Simulation summary

Formula  Space group  Case  lab value  Method  Remark  Result
rhombohedral Sn2ZnCoO6  R3  -  -  SevenNet-l3i5 (machine-learned potential)  -  minimum optical phonon frequency ω_min at the Γ point (imaginary modes negative) 101.9 cm-1
CuAlS2  P63/mmc  +1.2% uniaxial strain along [11-20]  unstrained CuAlS2 (chalcopyrite, I-42d): refractive index = 2.4  r²SCAN+D3(BJ)-ATM  -  minimum optical phonon frequency ω_min at the Γ point (imaginary modes negative) 22.88 cm-1; mean clamped-ion dielectric constant 6.275; n∞ (orientational average) 2.505
trigonal Co9TiTa2  P-3m1  -  -  DFT-PBEsol  -  minimum optical phonon frequency ω_min at the Γ point (imaginary modes negative) 104.5 cm-1
tetragonal RhMoZrHf  P4mm  at a pressure of 3 GPa  -  PET-OMat-S (machine-learned potential)  -  minimum optical phonon frequency ω_min at the Γ point (imaginary modes negative) 92.90 cm-1
orthorhombic silver selenate (Ag2SeO4)  Fddd  -  -  DFT-PBEsol  -  minimum optical phonon frequency ω_min at the Γ point (imaginary modes negative) 22.02 cm-1
hexagonal PtSrP  P-6m2  -  -  DFT-PBEsol  -  minimum optical phonon frequency ω_min at the Γ point (imaginary modes negative) 106.6 cm-1
hexagonal GaPt5  P-62m  -  -  DFT-PBEsol  -  minimum optical phonon frequency ω_min at the Γ point (imaginary modes negative) 55.90 cm-1
tetragonal Cd2SSe  I-42d  -  -  DFT-PBEsol  -  minimum optical phonon frequency ω_min at the Γ point (imaginary modes negative) 45.19 cm-1; lattice thermal conductivity (κxx + κyy + κzz)/3 at room temperature 9.056 W m⁻¹ K⁻¹; lattice thermal conductivity perpendicular to the c axis at room temperature 8.711 W m⁻¹ K⁻¹; lattice thermal conductivity in the c direction at room temperature 9.746 W m⁻¹ K⁻¹; directionally averaged lattice thermal conductivity at room temperature without isotope scattering 9.368 W m⁻¹ K⁻¹
trigonal Sn4Si3C  P3m1  (0001) plane strained biaxially by +1.5%  -  MACE-MPA-0 (machine-learned potential)  -  minimum optical phonon frequency ω_min at the Γ point (imaginary modes negative) 43.59 cm-1
BaHfV2O8  P-3m1  +2% biaxial strain in the (10-10) plane  -  DFT (r2SCAN)  -  minimum optical phonon frequency ω_min at the Γ point (imaginary modes negative) 20.27 cm-1; mean clamped-ion dielectric constant 3.572; n∞ (orientational average) 1.890
tetragonal GaYO2Te  P4mm  -  -  SevenNet-0 (machine-learned potential)  -  minimum optical phonon frequency ω_min at the Γ point (imaginary modes negative) 68.60 cm-1
CsSrH2F  P4/mmm  at 0.5 GPa  -  BEEF-vdW  -  minimum optical phonon frequency ω_min at the Γ point (imaginary modes negative) 60.22 cm-1
rhombohedral iridium (Ir)  R-3m  -  -  DFT-PBEsol  -  minimum optical phonon frequency ω_min at the Γ point (imaginary modes negative) 102.9 cm-1
tetragonal copper aluminum diselenide (CuAlSe2)  P42/m  (001) plane strained biaxially by +1.5%  -  DFT-PBEsol  doubtful: two programs disagree under PBEsol  minimum optical phonon frequency ω_min at the Γ point (imaginary modes negative) 39.35 cm-1
TaN  P-62m  at 6 GPa  -  DFT-PBEsol  -  minimum optical phonon frequency ω_min at the Γ point (imaginary modes negative) 150.3 cm-1
Nb3Ir  Pm-3n  -0.5% biaxial strain in the (001) plane  -  hybrid DFT (HSE06)  -  minimum optical phonon frequency ω_min at the Γ point (imaginary modes negative) 122.6 cm-1
tetragonal zinc aluminum selenide (ZnAl2Se4)  I-42m  (110) plane strained biaxially by -1%  -  DFT-PBEsol  -  minimum optical phonon frequency ω_min at the Γ point (imaginary modes negative) 84.51 cm-1
InAl7N5AsP2  Pm  -  -  PET-OMAD-S (machine-learned potential)  -  minimum optical phonon frequency ω_min at the Γ point (imaginary modes negative) 59.78 cm-1
hexagonal LuRbO2  P63/mmc  -  -  DFT (r2SCAN)  -  minimum optical phonon frequency ω_min at the Γ point (imaginary modes negative) 40.35 cm-1; mean clamped-ion dielectric constant 3.558; n∞ (orientational average) 1.886; optical birefringence (extraordinary minus ordinary) -0.094
A15 AuV3  -  (001) plane strained biaxially by -1.2%  -  DFT (r2SCAN)  -  minimum optical phonon frequency ω_min at the Γ point (imaginary modes negative) 76.87 cm-1
coesite (silica)  -  (100) plane strained biaxially by +2.4%  unstrained SiO2 (amorphous): electronic permittivity = 2.25; unstrained SiO2 (coesite, C2/c): refractive index = 1.596 (at 589 nm, mean index)  DFT (r2SCAN)  -  minimum optical phonon frequency ω_min at the Γ point (imaginary modes negative) 67.50 cm-1; mean clamped-ion dielectric constant 2.509; n∞ (orientational average) 1.584
TaWMo4  Cmmm  -2% biaxial strain in the (010) plane  -  PET-OMat-S (machine-learned potential)  -  minimum optical phonon frequency ω_min at the Γ point (imaginary modes negative) 137.9 cm-1
tetragonal Ga4InCuTe8  P-42m  -  -  PET-OMAD-S (machine-learned potential)  -  minimum optical phonon frequency ω_min at the Γ point (imaginary modes negative) 40.55 cm-1; lattice thermal conductivity (κxx + κyy + κzz)/3 at room temperature 2.701 W m⁻¹ K⁻¹; lattice thermal conductivity perpendicular to the c axis at room temperature 3.065 W m⁻¹ K⁻¹; lattice thermal conductivity in the c direction at room temperature 1.972 W m⁻¹ K⁻¹; directionally averaged lattice thermal conductivity at room temperature without isotope scattering 2.736 W m⁻¹ K⁻¹
hexagonal MoWS4  P-6m2  -2% [11-20] uniaxial strain  -  rev-vdW-DF2  -  minimum optical phonon frequency ω_min at the Γ point (imaginary modes negative) 28.75 cm-1
CsPdBr3  C2/m  +1.5% biaxial strain in the (100) plane  -  DFT (r2SCAN)  -  minimum optical phonon frequency ω_min at the Γ point (imaginary modes negative) 23.24 cm-1; mean clamped-ion dielectric constant 3.468; n∞ (orientational average) 1.862
Si3C  P-3m1  -  -  PET-OMAD-S (machine-learned potential)  -  minimum optical phonon frequency ω_min at the Γ point (imaginary modes negative) 101.6 cm-1
cubic Cu2CdMg  Fm-3m  -  -  hybrid DFT (HSE06)  -  minimum optical phonon frequency ω_min at the Γ point (imaginary modes negative) 104.9 cm-1
rhombohedral MgCs2C2O6  R-3m  -  -  DFT-PBEsol  -  minimum optical phonon frequency ω_min at the Γ point (imaginary modes negative) 49.51 cm-1; mean clamped-ion dielectric constant 2.759; n∞ (orientational average) 1.661; optical birefringence (extraordinary minus ordinary) -0.161
tetragonal In2Sr2O5  I-42m  -  -  MACE-MPA-0 (machine-learned potential)  -  minimum optical phonon frequency ω_min at the Γ point (imaginary modes negative) 118.5 cm-1
tetragonal AuAgPt2Zr8  I4/mmm  -  -  MACE-MPA-0 (machine-learned potential)  -  minimum optical phonon frequency ω_min at the Γ point (imaginary modes negative) 51.71 cm-1
rhombohedral CdPbNa2Cl6  R3  -  -  DFT (r2SCAN)  -  minimum optical phonon frequency ω_min at the Γ point (imaginary modes negative) 60.48 cm-1; mean clamped-ion dielectric constant 3.203; n∞ (orientational average) 1.790; optical birefringence (extraordinary minus ordinary) 0.003
ε-iron monosilicide  -  (001) plane strained biaxially by +1%  unstrained FeSi (P213): thermal conductivity = 10.13 W/(m K) (293 K)  PET-MAD-S 1.6 (machine-learned potential)  -  minimum optical phonon frequency ω_min at the Γ point (imaginary modes negative) 201.2 cm-1; lattice thermal conductivity (κxx + κyy + κzz)/3 at room temperature 15.15 W m⁻¹ K⁻¹; directionally averaged lattice thermal conductivity at room temperature without isotope scattering 15.37 W m⁻¹ K⁻¹